{"compound": "TiRuTe", "space_group": "F-43m, cubic", "method": "evGW0@r2SCAN", "theoretical band gap [eV]": 1.29}